According to WC, Rb2NaLiBr4 (P4mm) has a hole mass (harmonic mean over directions) of 0.941 m_e and a highest zone-centre vibration of the computed cell of 335.3 cm⁻¹.
At the r2SCAN+D4 level, Ga5PN2Sb2 (R3m) shows an energy of formation of 0.02 eV per atom.
At the r2SCAN meta-GGA level, Mg2Cd2STe3 (Cm) ((001) plane strained biaxially by -2.4%) shows a calculated smallest direct gap of 1.687 eV.
According to r2SCAN meta-GGA, TaSi3C4 (R3m) has a lowest optical phonon at the zone centre (negative if imaginary) of 54.59 cm⁻¹.
According to r2SCAN-L, SnSi3CGe3 (R3m) has a density of states within about 0.2 eV of the Fermi level of 0.029 states/eV per atom.
According to r2SCAN meta-GGA, SrCaBr2 (R-3m) (+1.5% uniaxial strain along [1-100]) has a lowest optical phonon at the zone centre (negative if imaginary) of 40.46 cm⁻¹.
According to DFT (PBEsol), K2Li2ThO4 (C2/m) (-2.25% biaxial strain in the (001) plane) (remark: without LO-TO splitting) has a top optical phonon of 562 cm⁻¹.
According to HSE06 hybrid DFT, Sn2Cd2ZnTe5 (R3m) has a calculated band gap of 1.04 eV.
According to SevenNet-0 (machine-learned potential), WInO4 (P21/c) (-3.6% strain applied along the [100] axis) has an energy relative to the unstrained cell of 3.478 meV/atom and a uniaxial stress, positive in tension of -2.624 GPa.
At the r2SCAN+D3(BJ) level, W2SeS2Te (P1) shows a density of 8.575 g/cm³, a mean distance to the nearest neighbour of 2.475 Å, a lattice constant a of 6.563 Å, a lattice constant b of 6.566 Å, a lattice constant c of 6.893 Å and a mean distance from S to its 3 nearest neighbours of 2.413 Å.
At the r2SCAN meta-GGA level, In2GaAl3Sb6 (C222) shows a mean electron mass of 0.14 electron masses.
According to revTPSS, TiTa2Mn (P4/mmm) has a density of states within about 0.2 eV of the Fermi level of 0.980 states/eV per atom and a mean Fermi velocity of 3.991 10⁵ m/s.
At the r2SCAN meta-GGA level, TiCo2Pt (P4/mmm) (remark: doubtful) shows a density of states within about 0.2 eV of the Fermi level of 0.528 states/eV per atom, a mean Fermi velocity of 3.107 10⁵ m/s, a spin polarisation near the Fermi level of -89.04 % and a largest spin moment on one atom of 1.409 μB.
According to r2SCAN meta-GGA, Ga7P3As3Sb (R3m) (+2.4% [0001] uniaxial strain, lateral dimensions fixed) has a mean distance to the nearest neighbour of 2.434 Å, a shortest distance from Ga to its first shell of neighbours of 2.382 Å and a longest distance from Ga to its first shell of neighbours of 2.687 Å.
At the r2SCAN+SOC level, rock salt InN (+3% strain applied along the [110] axis) shows an energy relative to the unstrained cell of 9.365 meV/atom and a uniaxial stress, positive in tension of 7.715 GPa.
At the TASK level, InAl2GaBAs5 (Cm) shows a calculated band gap of 1.28 eV.
At the r2SCAN+rVV10 level, CrZrAs2 (P-3m1) shows a net moment of 0.00 μB per atom.
At the PET-OMAD-S+D3(BJ) (machine-learned potential) level, BiSb3Se6 (Pm) shows an energy of formation of -0.29 eV per atom.
According to DFT (PBEsol), KSr2O6I (R-3) has a calculated band gap of 2.77 eV.
At the RS-DDH level, CuSiO3 (Pmma) ((001) plane strained biaxially by +1%) (remark: not the ground state) shows a net moment of 0.20 μB per atom.
According to DFT-LDA, Te4As3PI4 (P3m1) has a volume of 30.0 Å³ per atom.
According to DFT-LDA, GaAl2As2Sb (Imm2) ((010) plane strained biaxially by +3.6%) has a calculated smallest direct gap of 0.575 eV.
At the DFT (PBEsol) level, LaOs2Al2B (P4/mmm) shows an energy of formation of -0.50 eV per atom.
According to HSE06+D3, I2Br (C2) (+2% strain applied along the [010] axis) (remark: doubtful: it relaxed to a cell whose proportions differ from the given one's by over 8%) has a calculated smallest direct gap of 2.578 eV, an energy relative to the unstrained cell of 0.077 meV/atom and a uniaxial stress, positive in tension of 0.050 GPa.
At the r2SCAN meta-GGA level, ordered Mg0.5Cd0.5Pt (I4/mmm) shows a density of states within about 0.2 eV of the Fermi level of 0.249 states/eV per atom and a mean Fermi velocity of 10.65 10⁵ m/s.
According to DFT (PBEsol), AlB3As4 (R3m) (at p = 16 GPa) (remark: without LO-TO splitting) has a top optical phonon of 750 cm⁻¹.
At the PET-OMat-S (machine-learned potential) level, Mg2GaSi (Amm2) shows an energy of formation of -0.09 eV per atom.
According to MS2, BaRh2B2 (I4/mmm) has a density of states within about 0.2 eV of the Fermi level of 0.240 states/eV per atom.
At the r2SCAN meta-GGA level, CaMg6Sc (P-6m2) (constrained to the CaMg6Y lattice) shows a mean distance to the nearest neighbour of 3.239 Å and a mean distance from the Sc site to its 12 nearest neighbours of 3.322 Å.
According to PET-OMat-S (machine-learned potential), Rb2TiBr4I2 (C2/m) has a lowest optical phonon at the zone centre (negative if imaginary) of 12.32 cm⁻¹.
At the PET-OMAD-S (machine-learned potential) level, BaS3 (Cmcm) shows a shear modulus (Hill average) of 10.89 GPa, a Young's modulus (Hill average) of 28.28 GPa, a Poisson's ratio (Hill average) of 0.298, a longitudinal speed of sound in a polycrystal of 3.382 km/s, a transverse speed of sound in a polycrystal of 1.813 km/s and an elastic Debye temperature of 195.6 K.
According to rVV10, β-V2O5 ((001) plane strained biaxially by -2.4%) has a lowest optical phonon at the zone centre (negative if imaginary) of 87.79 cm⁻¹.